crystal & symmetry & functional & volume [Å³/atom] \\
\hline
TaWSe2Te2 & P3m1, trigonal & rVV10 & 24.8 \\